First-principles data

We ran HSE06 on r2SCAN geometries on a Ga atom (bonded to 4 O at 1.82 to 1.89 Å) (the lower in coupling of 2 such) in amorphous In-Ga-Zn-O (In:Ga:Zn = 3:2:1) (sample 5, generated by quenching, no defect introduced) (remark: such values missed their lab check; a learned potential made the glass) and found that its quadrupole coupling C_Q of ⁷¹Ga is -21.4 MHz.